Compound	Space group	Method	Result
VSb₂O₅	Pnma, No. 62	r²SCAN+U	shear modulus 25 GPa; Young's modulus 57 GPa
rock-salt MgSe	Fm-3m	r²SCAN+rVV10	lattice thermal conductivity along a at 300 K by the Boltzmann equation in r2SCAN 12.15 W/(m K); lattice thermal conductivity along b at 300 K by the Boltzmann equation in r2SCAN 12.15 W/(m K); lattice thermal conductivity along c at 300 K by the Boltzmann equation in r2SCAN 12.15 W/(m K); free path beyond which half of the heat is carried at 300 K by the Boltzmann equation in r2SCAN 105.4 nm; mean lattice thermal conductivity with one isotope of each element at 300 K by the Boltzmann equation in r2SCAN 12.58 W/(m K); share of the heat-carrying phonons' scattering that is by four-phonon collisions at 300 K by the Boltzmann equation in r2SCAN 19.4 %